First-principles data

bare amorphous HfO2, reaction Mo(CO)6 → MoC6O6* (in which its C bonds to the surface's O), 1.19 nm² cell, gas at 10 Pa | transition-state theory on rev-vdW-DF2//r2SCAN+rVV10 (remark: this method missed its lab check on sticking probabilities; one patch of a glass that a learned potential made; the product can fall back, so it assumes a further step that takes 1 s) | log10 of the net rate per site in s⁻¹ at 150 °C, ignoring competing reactions -4.4 | log10 of the net rate per site in s⁻¹ at 250 °C, ignoring competing reactions -6.4 | log10 of the net rate per site in s⁻¹ at 350 °C, ignoring competing reactions -7.8 | log10 of the net rate per site in s⁻¹ at 450 °C, ignoring competing reactions -8.7